bare (100) face of TiN, H2O adsorbed on a full inhibitor layer of butanethiol (bound by BuSH → C4H9S* + ½ H2; 5.6 per nm²), 1.78 nm² periodic slab model / rev-vdW-DF2//r2SCAN+rVV10 (remark: r2SCAN+rVV10 missed its lab check on layers' densities and losses; includes a rearrangement of the surface) / adsorption energy for molecular (undissociated) adsorption, negative if favourable: -0.60 eV
bare Mo(110), reaction AlEt3 → C6H14Al* + H* (by C-H scission; AlEt3 = triethylaluminium) at a full inhibitor layer of butanethiol (bound by BuSH → C4H9S* + ½ H2; 5.9 per nm²), less one molecule per cell,, 1.54 nm² cell / r2SCAN+rVV10 (remark: not checked against measurements; the inhibitors move aside, over an unknown barrier) / reaction energy to the adsorbed products, relative to the separated reactants: 0.64 eV
non-crystalline HfO2 with 6.7 F atoms per square nanometre, reaction Hf(Me2amd)3* + F* → Hf vacancy + HfF(Me2amd)3(g) (Me2amd = N,N'-dimethylacetamidinate) at a top Hf atom (originally bonded to 5 F and 1 O), in-plane supercell area: 1.19 nm2 / ωB97M-V//r2SCAN+rVV10 (remark: not checked against measurements; a state may be metastable; crowded by its periodic images; one patch of a glass that a learned potential made; the surface is metastable, as it has a lower form) / energy to desorb the etch product: 5.38 eV
the gas-phase ion-pair formation e⁻ + Rh(CO)(PF3) → Rh(PF3)⁻ + CO⁺ + e⁻ / ωB97M-V//ωB97X-D3(BJ) (remark: not checked against measurements; unsure, as CCSD(T) disagrees) / thermodynamic energy threshold E_thr at 0 K: 14.31 eV
the gas-phase dissociative ionization e⁻ + Ta(NtBu)(NEt2)3 → Ta(NEt2)3⁺ + NtBu + 2 e⁻ / ωB97M-V//ωB97X-D3(BJ) (remark: not checked against measurements) / thermodynamic energy threshold E_thr at 0 K: 10.92 eV
Al substituting for Co at the coincidence interface of Si-terminated CoSi2(111) with β-Si3N4(0001), energetically preferred site, 0.49 nm² of interface per solute atom, 4:1 surface cells matched at 0°, mismatch strain of -1.2% and -1.2% taken up by Si3N4 / r²SCAN (remark: an idealized interface, with no sites tried inside the Si3N4) / distance between the aluminum solute and its closest silicon neighbor: 2.48 Å / distance between the aluminum solute and its closest nitrogen neighbor: 3.35 Å / distance between the aluminum solute and its closest cobalt neighbor: 3.40 Å / Q_Bader(Al solute): 1.91 e / volume of the Voronoi polyhedron around the Al solute: 15.4 Å^3
InGaZnO4 (amorphous, low density, 5.53 g/cm³), O atom (bonded to 2 In and 1 Ga; 3.04 Å from the defect) at interstitial H (charge -1; as H on metal; nearest metals Zn at 1.6 Å, Zn at 1.7 Å, In at 3.2 Å, In at 3.4 Å and Zn at 3.4 Å) / LAK on r2SCAN geometries (remark: such values missed their lab check; a learned potential made the glass; usually not the lowest form at this charge) / ¹⁷O quadrupolar coupling constant C_Q: 4.94 MHz
RhSi (space group Pnma), r2SCAN structure, axes b < a < c / PBEsol / mean Fermi velocity vF: 3.45 ×10⁵ m/s